Simulation summary

Formula; System; Functional; Remark; Interlayer spacing (between the Ta and the upper Mo) [Å]; Shortest Ta-Mo distance (between the Ta and the upper Mo) [Å]
bcc Mo(110)/bcc Ta(110) (4 ML)/bcc Mo(110) trilayer; bottom-up, ≤ 3.1% lattice strain, aligned close-packed directions; r²SCAN; an idealized interface; 2.27; 2.77